Crystal; Symmetry; System; Method; Remark; Result
a-InGaZnO4 obtained at a quenching rate of 3 K ps⁻¹; -; "O atom (bonded to 1 In, 1 Ga and 1 Zn; 2.95 Å from the defect) at interstitial H (charge -1; as H on metal; nearest metals Zn at 1.6 Å, Zn at 1.8 Å, Ga at 2.8 Å, Ga at 3.0 Å and In at 3.1 Å)"; r²SCAN; "not checked against measurements; a learned potential made the glass; usually not the lowest form at this charge; without the cell's charged background, about 0.2 eV higher per unit of positive charge; with the core hole its sign may differ"; "initial-state O 1s binding-energy shift (relative to its element's mean in the defect-free film) -0.13 eV; initial-state O 1s binding-energy shift (relative to the same atom without the defect) -0.17 eV"
beta-Si3N4; P63/m; P on Si's site next to a vacancy of Si, charge -3, Cs symmetry, local vibrational mode: the 3rd highest of 3 found about its light atoms, mostly of atoms other than the defect's P, in a phonon gap; HSE06 at r2SCAN's lattice; "its lab check passed, but had no case like this; further local modes may be missing; may lie within the host's longitudinal optical band"; harmonic wavenumber 793 cm-1
monoclinic HfO2; P21/c; Sc on Hf's site next to interstitial H, net spin 1 μB at charge +1 and 0 μB at charge 0; DD-r2SCAN + one-dimensional multiphonon theory with HSE06 coupling; "the host also self-traps holes; from an extrapolated curve; near or past the s-wave limit, so it only shows fast capture; such values missed their lab check badly, and real capture can be far faster"; direct multiphonon capture cross-section at 300 K (hole capture at charge 0) 7.4e-14 cm²
CH2CH + O → CH2C + OH reaction with all species adsorbed on Ru(10-11); -; -; harmonic transition-state theory on rev-vdW-DF2; this method missed its lab check on barriers; "log10 of the forward rate constant in s⁻¹ (200 °C, per site at unit coverages) 3.0; log10 of the forward rate constant in s⁻¹ (300 °C, per site at unit coverages) 4.9; log10 of the forward rate constant in s⁻¹ (400 °C, per site at unit coverages) 6.2; log10 of the backward rate constant in s⁻¹ (300 °C, per site at unit coverages) 4.2"
gaseous AsHMe2; -; name: dimethylarsine; ωB97X-D3(BJ); -; "As-H distance (center to ligand) 1.521 Å; As-C distance (center to ligand) 1.964 Å; C-As-C angle 97 degrees; C-As-H angle 96 degrees"
two-atom system of uncharged Cl and Sr in free space; -; lowest electronic state found, the interaction energy over the bare nuclei's repulsion; scalar-relativistic r2SCAN; not checked against measurements; "screening function (1.8 Å apart) 0.000525; screening function (2 Å apart) -0.000354; screening function (2.2 Å apart) -0.000875"
clean Si(001)-2×1, calculated in a cell of four dimers; -; neutral Ge atom on Si's site, 1.18 nm² cell; RPBE//r2SCAN+rVV10; r2SCAN+rVV10 missed its lab check; "segregation energy from the ninth atomic layer to the top atomic layer (negative if favourable) -0.43 eV; segregation energy from the ninth atomic layer to the second atomic layer (negative if favourable) -0.04 eV; segregation energy from the ninth atomic layer to the third atomic layer (between the dimer rows) (negative if favourable) -0.06 eV; segregation energy from the ninth atomic layer to the third atomic layer (under a dimer row) (negative if favourable) 0.03 eV; segregation energy from the ninth atomic layer to the fourth atomic layer (between the dimer rows) (negative if favourable) -0.05 eV; segregation energy from the ninth atomic layer to the fourth atomic layer (under a dimer row) (negative if favourable) 0.03 eV"
acetic acid adsorbed on hydroxylated bixbyite Y2O3(111), with 3.1 bridging OH per nm²; -; coverage 0.52 per nm², intact; r2SCAN+rVV10; "not checked against measurements; at best metastable, as a reacted form is lower in r2SCAN+rVV10"; adsorption energy (negative if bound) -1.50 eV